Calculated properties

Task: estimate the r2SCAN+U result for AgCuCrF6 (C2/c).
Answer: volume 13.6 A^3/atom

Task: estimate the r2SCAN meta-GGA result for Ni3Co3Se8 (R-3m).
Answer: volume 17.1 A^3/atom

Q: What does r2SCAN meta-GGA give for LaIr3Ga4 (P4/mmm)?
A: The volume is 18.3 A^3/atom.

Q: What does r2SCAN+rVV10 give for RbKBr2 (R-3m)?
A: The volume is 37.5 A^3/atom.